Calculated properties

crystal  symmetry  system  theory  remark  surface energy [J/m2]
Ni2AgAl3  P3m1, trigonal  (11-20) face, slab thickness = 4.2 Å  GAM  doubtful: it includes the strain energy of another functional's geometry  1.93
Tb2O2Te  I4/mmm, tetragonal  (101) face, slab thickness = 7.4 Å  SevenNet-l3i5 (machine-learned potential)  -  0.79
Mg2Cd3STe4  R3m, rhombohedral  (11-20) face, slab thickness = 8.9 Å  DFT (LDA)  doubtful: it includes the strain energy of another functional's geometry  0.35
NbPdGa  I4mm  (110) surface, 12.3 Å film  PET-MAD-S 1.6 (machine-learned potential)  -  1.89
Ti3Rh2Pd  P4/mmm, tetragonal  (110) face, slab thickness = 6.1 Å  r²SCAN+SOC  doubtful: it includes the strain energy of another functional's geometry  1.89
Ta3Cu2Al3  P3m1  (11-20) surface, 4.4 Å film  DFT-HSE06  doubtful: it includes the strain energy of another functional's geometry  1.71
Ta2TiO6  P42/mnm, tetragonal  (001) face, slab thickness = 8.9 Å  DFT-r2SCAN  -  1.63
Cd2Hg2STe3  Cm, monoclinic  (010) face, slab thickness = 9.0 Å  DFT-r2SCAN  -  0.19